Calculated properties

1. Zn-doped CaTiO$_{3}$ perovskite (1 Zn replacing Ca per 8 f.u.), relaxed to zero stress, space group Pm, pseudocubic a ≤ b ≤ c, monodomain at 0 K, strain clamped: LDA (remark: the same calculation in r2SCAN+rVV10 missed its lab check; the perovskite cell's tilts and polarity may come from its cation order; the cell is polar, so this may be a frozen ferroelectric's response; r2SCAN+rVV10 overestimates undoped CaTiO3's permittivity) isotropic average of the static dielectric tensor 77.0, ε$_{a}$(0) 103, b-axis static dielectric constant 86.6, static permittivity ε$_{c}$ 41.3
2. a-Al$_{2}$O$_{3}$-coated a-InGa$_{3}$Zn$_{2}$O$_{8}$, O atom (bonded to 3 Al at 1.79 to 1.97 Å; 3.6 Å from the defect's centre; 2.5 Å into the amorphous Al2O3 from the interface) at an O vacancy with added 2 H (charge +2; 0.1 Å into the amorphous Al2O3 from the interface) in a stack: r2SCAN ΔSCF on HSE06 geometries (remark: atoms' shifts narrowly missed their lab check; one small model of the interface; includes a wider rearrangement of the stack) O 1s core-level shift relative to the same atom in the defect-free structure 0.44 eV
3. (2×1) Si(001) with H termination everywhere else, band of the rock of SiH2 bonded to C and Ge (mixed with the rock of CH3 bonded to Si; one mode per cell) at the reacting site after the step SiH3CH3(g) → SiH2CH3* + H* (at the two atoms of one dimer (bare Ge and bare Ge)), cell area 2.4 nm²: PBEsol (remark: not checked against measurements; the product may have lower forms) absolute IR intensity A per cell (E-field perpendicular to the surface) 0.9 km/mol
4. SiMe2(NMe2)2 adsorbed on fluorinated rutile TiO2(110), with 5.2 terminal F and 5.2 bridging F per nm², 0.87 intact molecules per nm²: r2SCAN+rVV10 (remark: not checked against measurements; the gap nearly closes, so it's sensitive to the cell and method; depends on the slab's thickness; the surface is metastable, as it has a lower form) adsorption energy E$_{ads}$ (negative = exothermic) -1.27 eV
5. monoclinic HfO$_{2}$, nearest-neighbor $\mathrm{Ti_{Hf}}$–$\mathrm{F_{i}}$ pair, charge -2, spin 1/2, about C1 symmetry, nucleus: Hf with 7 O at 2.01 to 2.32 Å, 3.72 Å from the atom with the most spin: PBEsol on HSE06 geometries site spin magnetisation (Voronoi-cell integration) 0.010 electrons
6. CH$_{3}$CHI adsorbed on the Ru(0001) surface precovered with 5.9 × 10^14 Cl atoms/cm², surface cell area 1.02 nm²: RPBE//rev-vdW-DF2 (remark: the same calculation in rev-vdW-DF2 missed its lab check on clean surfaces) formation energy taking CH$_{4}$(g), HI(g) and H$_{2}$(g) as reference states 2.49 eV, weakening of adsorption relative to the clean surface (positive if weaker) -0.84 eV
7. Co adatom on clean wz-ZnO(10-10), single-adatom limit, unreacted adsorbed state: PBEsol (remark: the same calculation in r2SCAN+rVV10 missed its lab check) energy released on adsorbing a free atom from vacuum (positive if exothermic) 3.03 eV
8. amorphous In-Ga oxide (In:Ga = 1:1), O atom (bonded to 1 In and 2 Ga at 1.82 to 2.11 Å) (the lower in coupling of 2 such), defect-free, quenched sample 7: LAK on r2SCAN geometries (remark: such values missed their lab check; a learned potential made the glass) NQCC C_Q for ¹⁷O 4.71 MHz
9. rutile SnO$_{2}$, $\mathrm{Sc_{Sn}}$, charge +1, spin 1, about C2v symmetry, nucleus: Sn with 6 O at 2.04 to 2.07 Å, 4.73 Å from the atom with the most spin, mean of 2 alike: PBEsol on HSE06 geometries (remark: not a gapped ground state in this method; the isotropic part lacks core polarization) a$_{iso}$(¹¹⁹Sn) 14.7 MHz, axial component b of the tin-119 hyperfine tensor (A∥ = A$_{iso}$ + 2b) 0.15 MHz
10. amorphous Ga-Zn-O with Ga:Zn = 1:5, Zn atom (bonded to 4 O; 2.43 Å from the defect) at interstitial H (charge -1; as a hydroxyl; nearest metals Zn at 2.4 Å, Zn at 2.5 Å, Zn at 2.5 Å, Zn at 2.8 Å and Zn at 3.1 Å): r2SCAN (remark: not checked against measurements; a learned potential made the glass; it may ionize in a larger cell; metals trap two of the electrons, and in HSE06 such forms are almost never as stable as charge +1; without the cell's charged background, about 0.2 eV higher per unit of positive charge; with the core hole its sign may differ) Zn 1s XPS binding energy shift (initial-state approximation) referenced to the mean of all Zn sites in the defect-free film -0.06 eV, initial-state Zn 1s core-level shift (CLS) from the same atom's binding energy in the pristine structure 0.09 eV
11. Al(CH$_{3}$CH(CH$_{2}$)CH$_{3}$)3Br* + TaBr$_{4}$* → Al(CH$_{3}$CH(CH$_{2}$)CH$_{3}$)2Br* + Ta(CH$_{3}$CH(CH$_{2}$)CH$_{3}$)Br$_{4}$* on the Al-terminated Al$_{3}$Ta(110) surface: rev-vdW-DF2 (remark: this method puts whole depositions too far uphill) reaction energy for separately adsorbed reactants and products 0.63 eV
12. Si$_{2}$H$_{6}$* + Cl* → SiH$_{3}$SiH$_{2}$* + HCl* on Si-terminated NbSi$_{2}$(10-12) with a Cl precoverage of 9.1 per nm², surface cell area 1.53 nm²: rev-vdW-DF2 (remark: this method missed its lab check on clean surfaces' barriers; the surface itself rearranges; the layer rearranges into a lower form than its reference; an adsorbed state may be short-lived; it may split as it lands; the layer rearranges into a higher form than its reference, and a lower one may exist; the layer has a lower arrangement that the search missed; the barrier may be too high, as the path starts above the reactants' lowest state; the search may have missed a lower arrangement of the layer; may include a further rebuilding of the surface) ΔE‡ from the separately adsorbed reactants 2.34 eV
13. subsurface hydrogen occupying an interstitial position in W(100), 1.2 × 10¹⁴ H atoms/cm², most stable position in the 2.15–4.3 Å depth range: rev-vdW-DF2 h_H above the clean-surface top atomic plane -3.79 angstrom, minimum H–W interatomic distance 1.84 angstrom, atoms-in-molecules (AIM) charge of hydrogen -0.51 e
14. a-InGaZnO (In:Ga:Zn = 2:3:1), O atom (bonded to 3 Ga; 3.36 Å from the defect) at an O vacancy holding one H (charge -1; as H on metal; the missing O was bonded to 2 In and 2 Ga; nearest metals In at 1.6 Å, In at 2.1 Å, Ga at 2.2 Å, Ga at 2.3 Å and Zn at 3.4 Å): r2SCAN (remark: not checked against measurements; a learned potential made the glass; metals trap two of the electrons, and in HSE06 such forms are almost never as stable as charge +1; without the cell's charged background, about 0.2 eV higher per unit of positive charge; with the core hole its sign may differ) O 1s XPS binding energy shift (initial-state approximation) referenced to the mean of all O sites in the defect-free film -0.38 eV, initial-state O 1s core-level shift (CLS) from the same atom's binding energy in the pristine structure 0.00 eV
15. bare In0.5Ga0.5As(110), etch step COF2(g) → COF (on 1 As) + F (on 1 In) (COF2 breaking its C-F bond), 1.46 nm² cell: r2SCAN+rVV10 (remark: its k-points omit Γ, so the gap may be too wide; the alloy is an ordered stand-in) vacuum-aligned HOMO level of the starting slab -5.39 eV, slab conduction band minimum (CBM) including surface states, relative to vacuum, before reaction -3.75 eV
16. O_i point defect near the interface of a-ZrO$_{2}$ on a-SiO$_{2}$, d = 0.6 Å from interface 1 into a-ZrO$_{2}$, bonding: 2 O (q = +2), 2 Si + 1 Zr (q = -2), E$_{F}$ = VBM of a-ZrO$_{2}$, reference: molecular O$_{2}$: HSE06 (remark: one site in one model; the defect moves or rebonds away from this site; not checked against measurements) defect formation energy in charge state +1 -0.70 eV, defect formation energy in charge state 0 0.87 eV
17. reaction cyclo[CCCHCHCH]* → CHCHCHCC* on Hf/N-terminated HfN(100): rev-vdW-DF2 (remark: not checked against measurements) reaction energy for separately adsorbed reactants and products 0.53 eV
18. a-InGaZnO (In:Ga:Zn = 1:2:1), O atom (of a hydroxyl; neighbours Ga at 1.88 Å (which has 4 O), In at 2.11 Å (4 O); H at 1.005 Å; 1.0 Å from the defect) at interstitial H (charge +1; as a hydroxyl; nearest metals Ga at 2.4 Å, Ga at 2.5 Å, In at 2.6 Å, Ga at 2.7 Å and In at 3.0 Å), 1 eV broadening applied, energy calibrant: measured ZnO peak: r2SCAN with half a core hole (remark: such values missed their lab check; a learned potential made the glass) E$_{onset}$ (O K-edge, σ = 0.25 Mb) 533.55 eV, intensity-weighted mean energy of the O K-edge absorption (528–548 eV) 540.44 eV, O K-edge XAS peak position (1st of 2 peaks) 535.0 eV, absorption peak position E$_{peak}$ at the O K edge (peak 2 of 2) 541.2 eV
19. Zn_6 on NH-terminated TiN(111), NH filling every site of the next N layer, most stable structure located, not reacted with the substrate: PBEsol (remark: the same calculation in r2SCAN+rVV10 missed its lab check; an idealized termination) E$_{b}$/n relative to isolated adatoms (positive = attractive) 0.45 eV, energy required to detach a single atom from the cluster onto the bare surface as an isolated adatom 0.35 eV, E/atom above the bulk metal 1.00 eV, E$_{b}$/n relative to isolated gas-phase atoms (positive = bound) 0.58 eV
20. O vacancy near the amorphous Al$_{2}$O$_{3}$/amorphous SiO$_{2}$ interface, distance to interface 2 = 3.2 Å, in a-Al$_{2}$O$_{3}$, Al coordination number 3: HISS (remark: one site in one model; a metastable level in HSE06; not converged with the cell's size; the same calculation in HSE06 missed its lab check) +1/0 CTL referenced to the VBM of amorphous Al$_{2}$O$_{3}$ 3.79 eV
21. five-coordinate site of GaF$_{3}$(01-12), reaction Ga* + 3 F* + 2 N2H4(g) → Ga vacancy + GaF3(N2H4)2(g) at a top Ga atom (originally bonded to 5 F), 2.01 nm² surface cell: HSE06-D3(BJ)//r2SCAN+rVV10 (remark: not checked against measurements) net reaction energy per atom removed 1.59 eV
22. gaseous CrO2Br, name: bromodioxochromium: binary-encounter-Bethe (BEB) theory on Hartree-Fock orbitals with an ωB97M-V threshold (remark: not checked against measurements; its ionization threshold is unsure) electron-impact total ionization cross section (TICS) at 12 eV 0.174 Å²
23. 1L-HfS$_{2}$ on polar 1L-CuInP$_{2}$Se$_{6}$, √3×√3/1×1 supercell, twist angle 30°, polar layer strained to match, its polarization pointing away from HfS$_{2}$, which is on its Cu-free side: optB86b-vdW (remark: not checked against measurements) valence band edge E$_{v}$ relative to the vacuum above the top surface -5.662 eV, conduction-band minimum (CBM) measured from the upper-surface vacuum level -5.319 eV
24. Y$_{3}$Al$_{5}$O$_{12}$ garnet, $\mathrm{Ce_{Al}}$, 16a site, 6-fold coordinated by O, average neighbour distance 1.92 Å, with elemental reservoirs: rev-vdW-DF2 with HSE06 band edges (remark: not converged with the cell's size; not checked against measurements) formation energy for E$_{F}$ in the middle of the band gap 0.91 eV, favoured charge state with the Fermi energy at the middle of the band gap 1 e